Simulation summary

| compound | symmetry | system | theory | δ(Sn) relative to CaSnO₃ or SnO₂ [mm/s] | Mössbauer quadrupole splitting of tin [mm/s] | Sn-site V_zz [×10²¹ V/m²] | EFG asymmetry parameter η at the Sn site |
|---|---|---|---|---|---|---|---|
| rhombohedral FeSnF₆·6H₂O | No. 148 | Sn-119 Mossbauer data | r2SCAN+rVV10 | -0.28 | 0.03 | -0.41 | 0.00 |